DFT results

PET-MAD-S 1.6 (machine-learned potential) predicts that Pt5Al (Cmmm) has a lowest optical phonon at the zone centre (negative if imaginary) of 83.69 cm⁻¹.
PBEsol gives a substitutional Cl impurity at the Se site (Cl_Se) in SrGa₂Se₂Te₂ (Cccm) (1 out of 8) a calculated widest gap near the Fermi level of 1.024 eV and a calculated gap between filled and empty levels of 0.000 eV.
PBEsol gives Sc₄ZrZn (P4/mmm) a lowest optical phonon at the zone centre (negative if imaginary) of 71.18 cm⁻¹.
r²SCAN predicts that a substitutional Ni impurity at the Ir site (Ni_Ir) in IrPtSn₄ (P4/mmm) (1 out of 4) has a lattice constant a of 4.517 Å, a lattice constant c of 6.416 Å, a mean distance from the doped site to its 8 nearest neighbours of 2.729 Å and a change in volume per atom of -0.693 %.
PBEsol gives RbZn2BO3Cl2 (R32) a formation energy of -1.87 eV per atom.
PBEsol gives PdAu₄Ag₃(100) (I4/mmm) (t_film = 6.1 Å) a surface energy of 1.29 J/m².
MACE-MPA-0 (machine-learned potential) gives a neutral Sb-site vacancy (V_Sb) (6-fold site) in Sb₃Te₂ (R3̄m) (65-atom host supercell, Te-rich regime) (remark: doubtful: it relaxed to a cell whose proportions differ from the given one's by over 8%) a formation energy of 0.98 eV.
HSEsol predicts that a (100)-oriented slab of YTe₂ (approximately 11 Å thick) has a work function of 5.46 eV.
r²SCAN predicts that a substitutional S impurity at the C site (S_C) in Mo₂PtC (P3̄m1) (1 out of 9) has a density of states within about 0.4 eV of the Fermi level of 0.718 states/eV per atom.
HSE06+D3(BJ) predicts that a substitutional As impurity at the Se site (As_Se) (site 4 of 4) in Pt₅PdSe₁₂ (C2/m) (1 out of 24) has a density of states within about 0.4 eV of the Fermi level of 0.112 states/eV per atom.
r²SCAN predicts that Cd3HgSe3S (Amm2) has a hole mass (harmonic mean over directions) of 0.165 m_e, a shear modulus (Hill average) of 15.17 GPa, a Young's modulus (Hill average) of 41.56 GPa, an energy of mixing from Cd3HgS4 and Cd3HgSe4 in the Amm2 structure of 9.407 meV/atom, a Poisson's ratio (Hill average) of 0.370 and a longitudinal speed of sound in a polycrystal of 3.520 km/s.
HSE06 predicts that a neutral Rh antisite on the Y site (Rh_Y) (9-fold site) in Y₅Rh₂Pd (Fmmm) (periodic cell with 32 atoms) has a density of states within about 0.4 eV of the Fermi level of 0.643 states/eV per atom.
r²SCAN predicts that a substitutional Al impurity at the Ge site (Al_Ge) in Fe₁₃Ge₃ (Pm3̄m) (1 out of 6) has a density of states within about 0.4 eV of the Fermi level of 0.629 states/eV per atom, a spin polarisation near the Fermi level of -43.35 %, a net spin moment of the cell of 66.41 μB and a largest spin moment on one atom of 2.853 μB.
r²SCAN predicts that V₂MoCr(110) (P4/mmm) (t_film = 4.2 Å) has a work function of 4.63 eV.
SevenNet-0 (machine-learned potential) predicts that Sn₅PbO₈ (P2/m) (remark: doubtful: it relaxed to a cell whose proportions differ from the given one's by over 8%) has a shear modulus (Hill average) of 22.49 GPa, a Young's modulus (Hill average) of 58.55 GPa, a highest zone-centre vibration of the computed cell of 566.9 cm⁻¹, an energy of mixing from Pb3O4 and Sn3O4 in the Pbam structure of 72.41 meV/atom, a Poisson's ratio (Hill average) of 0.301 and a longitudinal speed of sound in a polycrystal of 3.478 km/s.
SevenNet-l3i5 (machine-learned potential) predicts that Ti3RePd10Cu2 (Pmmm) has a shear modulus (Hill average) of 51.66 GPa, a Young's modulus (Hill average) of 140.8 GPa, a highest zone-centre vibration of the computed cell of 239.7 cm⁻¹, an energy of mixing from Ti2Pd5Cu and Re2Pd5Cu in the I4/mmm structure of -9.952 meV/atom, a Poisson's ratio (Hill average) of 0.363 and a longitudinal speed of sound in a polycrystal of 4.759 km/s.
r²SCAN+SOC gives Sc₆Sn₂Si(101̄0) (P6̄2m) (t_film = 13.3 Å) a density of states within about 0.2 eV of the Fermi level of 1.342 states/eV per atom.
rev-vdW-DF2 predicts that a neutral Rh-on-Pd antisite in Y4Rh3Pd (P4/mmm) (32-atom cell, from the pure elements) (remark: doubtful: it includes the strain energy of another functional's geometry) has a formation energy of 0.25 eV.
r²SCAN gives a substitutional Na impurity at the Cd site (Na_Cd) (site 2 of 3) in ScCd₃InO₆ (R3m) (1 out of 12) a lattice constant a of 3.486 Å, a lattice constant c of 45.76 Å, a mean distance from the doped site to its 4 nearest neighbours of 2.230 Å and a change in volume per atom of -0.269 %.
r²SCAN predicts that Sn₃Ge₃Se₅Te (P3m1) has a lattice constant a of 4.107 Å and a lattice constant c of 21.96 Å.
LDA gives the (100) surface of YScAs (P4/nmm) (10.2 Å film) a calculated band gap of 0.00 eV.
r²SCAN predicts that YCo₂BGe(100) (I4mm) (t_film = 5.6 Å) has a density of states within about 0.2 eV of the Fermi level of 0.742 states/eV per atom.
PBEsol predicts that a substitutional Ni impurity at the Cd site (Ni_Cd) in cadmium indate (I4₁/amd) (1 out of 4) (remark: doubtful: the run may have ended in a false, metastable or unconverged electronic or spin state) has a calculated gap between filled and empty levels of 0.000 eV.
r²SCAN predicts that Sn substituting for Ge in L12 Ni3Ge (Pm-3m) (1 in 8) has a lattice constant a of 3.553 Å, a mean distance from the doped site to its 12 nearest neighbours of 2.570 Å and a change in volume per atom of 1.773 %.
HSE06 predicts that a neutral Zn antisite on the Cu site (Zn_Cu) in RuCuZn₂ (C2/m) (pure-element reservoirs, 36-atom supercell) (remark: doubtful: it includes the strain energy of another functional's geometry) has a formation energy of 0.16 eV.
PBEsol predicts that Mn₂Fe₅ (P1̄) has a density of states within about 0.4 eV of the Fermi level of 1.164 states/eV per atom, a spin polarisation near the Fermi level of 41.40 %, a shear modulus (Hill average) of 108.8 GPa, a Young's modulus (Hill average) of 284.0 GPa, a largest spin moment on one atom of 2.149 μB and a Poisson's ratio (Hill average) of 0.305.
r²SCAN gives Sc₃Ni₂Ga(110) (P4/mmm) (t_film = 11.2 Å) a work function of 3.65 eV.
PBEsol gives a neutral Rh-on-Ni antisite in Rh3Ni (I4/mmm) (32-atom cell, Rh-rich) a formation energy of 0.03 eV.
rev-vdW-DF2 gives TaRhGe(010) (Pnma) (t_film = 3.8 Å) a density of states within about 0.2 eV of the Fermi level of 0.860 states/eV per atom.
PBEsol predicts that a neutral C-site vacancy (v_C) (site 2 of 3) in Zr₄V₂C₃N₃ (P3m1) (periodic cell with 36 atoms) has a net spin moment of the cell of 0.000 μB and a largest spin moment on one atom of 0.000 μB.
rVV10 gives a substitutional Ge impurity at the In site (Ge_In) (site 1 of 2) in In₃Te₄ (R3̄m) (1 out of 12) a substitution energy of 0.53 eV.
MACE-MPA-0 (machine-learned potential) gives Ga substituting for Zn (4-fold site) in SrAu2Zn2 (Cmme) (1 in 12) a substitution energy of -0.21 eV.